| Compound | Space group | Method | Plasma frequency ω_p [eV] | Root-mean-square Fermi velocity [×10⁵ m/s] | Resistivity–mean free path product (ρλ) [×10⁻¹⁶ Ω m²] | ω_p,min [eV] | Largest intraband plasma frequency [eV] | Resistivity–mean free path product along the best axis [×10⁻¹⁶ Ω m²] |
|---|---|---|---|---|---|---|---|---|
| tetragonal BaZn3Ga4 | P4/mmm | DFT-r2SCAN | 5.59 | 8.14 | 14.2 | 3.18 | 6.46 | 10.8 |
| Y2MgCo2 | Immm | DFT-r2SCAN | 1.96 | 2.36 | 33.9 | 1.63 | 2.25 | 28.2 |
| monoclinic La3Ni4In7 | C2/m | DFT-r2SCAN | 2.95 | 3.59 | 22.0 | 2.20 | 3.92 | 13.4 |
| tetragonal ZnGa2Al9 | P4/mmm | DFT-r2SCAN | 10.89 | 14.4 | 6.28 | 10.60 | 11.04 | 6.08 |